Pbcm CaNb2O4(100) on Amm2 BaTiO3(010) | r²SCAN+rVV10 with HSE06 band edges | hole barrier from the film into the substrate: 2.65 eV | electron barrier from the substrate into the film: 1.22 eV